DFT results

One impact of a neutral 15 eV Ar atom on Si(100)-(2×1):H with one H per dimer Si atom (incident along the normal, on a line that passes 1.92 Å from Si 1.2 Å below the top and 0.14 Å from Si 2.5 Å below the top, slab at 0 K, depths below the host's highest atom, negative above it) was studied in r2SCAN molecular dynamics (remark: one trajectory, not a mean), where its projectile nearest-neighbour distance after 1.3 fs equals 3.03 angstrom, its projectile nearest-neighbour distance after 8.9 fs equals 2.81 angstrom, its projectile nearest-neighbour distance after 16.6 fs equals 2.77 angstrom, its projectile nearest-neighbour distance after 24.3 fs equals 2.79 angstrom, its projectile nearest-neighbour distance after 32.4 fs equals 2.40 angstrom and its projectile nearest-neighbour distance after 41.7 fs equals 2.04 angstrom. (100) cleavage with Cd replacing Mo atoms at the fracture plane in molybdenum (No. 229) (2.52 Cd per nm² or 1 per 4 primitive cells of the plane, neutral cell, cut between atomic planes 1.58 Å apart) was studied in r2SCAN (remark: r2SCAN probably overstates the clean faces' magnetism), where its maximum atomic moment m_max at a rigid cleavage opening of 2.2 Å equals 0.98 μB and its max. atomic magnetic moment (rigid cleavage, fully separated) equals 1.06 μB. atomic Cl adsorbed on Si-terminated NiSi2(111) precovered with 9.5 Cl per nm² (1.15 nm² cell) was studied in rev-vdW-DF2 (remark: the surface itself rearranges), where its d_min(Cl–Si), adsorbate Cl to surface Si equals 2.17 angstrom and its d_min(Cl–Ni), adsorbate Cl to surface Ni equals 2.28 angstrom. the reconstructed fluorinated wurtzite ZnO(10-10) surface bearing F, after replacement of 3.0 O atoms per nm² with 2 F each (1.34 nm² cell) was studied in r2SCAN+rVV10 (remark: a rebuilt layer, which a real surface needn't reach), where its vacuum potential energy step change from the unmodified surface, relative to the deep-slab potential equals 0.43 eV. An ordered monolayer of the phosphonic acid C11H26NO3P (R-PO(OH)2 → RPO3H* + ½ H2, R = 11-aminoundecyl) on pristine RuAl(110) (3.19 molecules per nm², 2 per cell) was studied in rev-vdW-DF2 (remark: this kind of calculation missed its lab check; r2SCAN+rVV10's magnetism here may be an artefact), where its height of the monolayer's topmost atom above that of the uncoated surface, excluding hydrogen atoms equals 11.3 angstrom. Within ωB97M-V/C-PCM//B3LYP-D4, the aqueous cleavage of the Ti-O bond of Ti(OH)3-OTi(OH)3 (a cluster model of TiO2) by acid hydrolysis with H3O⁺ (1 further explicit water, etchant at 1 mol/L, hydrolysis) (remark: this method missed its lab check; the metal has fewer neighbors than in many solids, so may react far more easily than its film; the metal may hold too few waters; with so few waters the barrier may be far off; ωB97M-V's barriers on metals are below measured ones; forms with a further bridge, which can be much lower, were left out) is found to have a Gibbs energy of activation at 25 °C taken as the largest increase from the reactants or any preceding minimum of 68.2 kJ/mol and a log₁₀(k_TST/s⁻¹) per bond (25 °C, [etchant] = 1 M) of 0.8. the [Au(NO3)(OH)(H2O)2]⁺ cation in water (square planar, singlet, ligand bound by 1 O; ligand, in any protonation state: nitrate) was studied in B3LYP-D4/C-PCM with no outer waters, where its r(Au–O_lig) equals 1.991 angstrom, its Au–OH bond length equals 1.943 angstrom, its length of the shortest Au–OH₂ bond equals 2.046 angstrom and its maximum Au–O(water) bond length equals 2.083 angstrom. A C atom (bonded to 3 F and C; C-F 1.31 to 1.43 Å, C-C 1.54 Å) of intact adsorbed hexafluoroacetylacetone (enol) on clean (001)-oriented monoclinic HfO2 surface (coverage 0.95 per nm²) was studied in r2SCAN ΔSCF on r2SCAN+rVV10 geometries (remark: not checked against measurements; the surface is metastable, as it has a lower form; at best metastable, as a reacted form is lower; a bond of the surface opens), where its initial-state part of the C 1s shift (relative to C bonded to 3 F and C in gaseous Hhfac, 1.34, 1.34, 1.34 and 1.52 Å from its heavy neighbours) equals 0.39 eV. Within r2SCAN, an O atom (bonded to 2 In and 2 Ga; 2.94 Å from the defect) at an O vacancy holding two H (charge 0; as two H on metals; the missing O was bonded to 1 In and 2 Ga; nearest metals Ga at 2.1 Å, In at 2.1 Å, Ga at 2.4 Å, Ga at 3.2 Å and In at 3.7 Å) in amorphous phase of In-Ga-Zn-O with 3:2:1 cation stoichiometry (remark: such values missed their lab check; a learned potential made the glass) is found to have a ¹⁷O quadrupole coupling C_Q (eQV_zz/h) of -2.62 MHz and an EFG asymmetry parameter η of 0.25. Nb on Mo's site beside P on S's site in free-standing monolayer 2H-MoS2 was studied in rev-vdW-DF2 (remark: such values missed their lab check), where its (0/-) acceptor level above the valence band equals 0.60 eV, its (0/-) acceptor level below the conduction band equals 1.13 eV, its CTL (0/-1) w.r.t. vacuum equals -5.56 eV, its (-/2-) double acceptor level above the valence band equals 1.63 eV, its (-/2-) double acceptor level below the conduction band equals 0.10 eV and its CTL (-1/-2) w.r.t. vacuum equals -4.53 eV. An O atom (bonded to 1 In, 1 Ga and 1 Zn; 3.83 Å from the defect) at an O vacancy holding one H (charge +1; as H on metal; the missing O was bonded to 1 In and 3 Zn; nearest metals Zn at 1.9 Å, Zn at 2.3 Å, Zn at 2.5 Å, In at 2.8 Å and Zn at 3.8 Å) in amorphous In-Ga-Zn oxide (In:Ga:Zn = 2:1:2) was studied in r2SCAN (remark: not checked against measurements; a learned potential made the glass; without the cell's charged background, about 0.2 eV higher per unit of positive charge; with the core hole its sign may differ), where its ΔEB(O 1s, initial state) with respect to the pristine-film O average equals -0.57 eV and its ΔEB(O 1s, initial state) with respect to the same site in the defect-free cell equals -0.03 eV. Within LAK on r2SCAN geometries, an O atom (bonded to 1 In, 1 Ga and 1 Zn at 1.81 to 2.13 Å) in amorphous phase of In-Ga-Zn-O with 1:1:4 cation stoichiometry (defect-free, quenched sample 5) (remark: such values missed their lab check; a learned potential made the glass) is found to have a ¹⁷O quadrupole coupling C_Q (eQV_zz/h) of 4.50 MHz.